Y4MnFeZn2C2 (I4/mmm) / HSEsol (remark: doubtful: the cell and its end members may not have kept one structure) / energy of mixing from Y2FeZnC and Y2MnZnC in the P4/mmm structure -67.30 meV/atom